Simulation summary

rock-salt calcium monotelluride (space group Fm-3m)
functional: GGA-PBE
remark: without LO-TO splitting
highest optical phonon frequency at Γ: 151 1/cm

rhodium(IV) oxide (space group P4_2/mnm), (110) in-plane biaxial strain of -3%
functional: r²SCAN
volume per atom: 9.9 Å3/atom

Heusler AlCu2Ti
functional: PET-OMAD-S (machine-learned potential)
remark: without LO-TO splitting
highest optical phonon frequency at Γ: 282 1/cm

Al5TaTiW (space group P4/mmm)
functional: optB86b-vdW
DOS within ~0.2 eV of EF: 0.550 states/eV per atom

In2NSb (space group R3m), fixed In2NAs cell
functional: GGA-PBEsol
(ρλ)_c: 36.81 10⁻¹⁶ Ω m²

antifluorite disodium oxide
functional: GGA-PBE
calculated minimum direct band gap: 2.004 eV

boron subphosphide (space group R-3m), (0001) in-plane biaxial strain of -1.2%
functional: GGA-PBEsol
perpendicular strain ε⊥ along the (0001) normal: 0.481 %

GaAlO3 (space group R3m), -1% biaxial strain in the (0001) plane
functional: LDA
remark: doubtful: it relaxed to a cell whose proportions differ from the given one's by over 8%
conduction-band effective mass: 0.33 mₑ